{"formula": "PbClI", "sg": "P4/nmm", "xc": "HSE06 hybrid DFT", "computed band gap [eV]": 3.4}